Calculated properties

According to r2SCAN+rVV10 with HSE06 band edges, Nb(110)/single-layer MoS2 (remark: this method failed a lab check: a barrier's change between two contacts, against spectra) has an electron barrier of 0.819 eV and a hole barrier of 1.258 eV.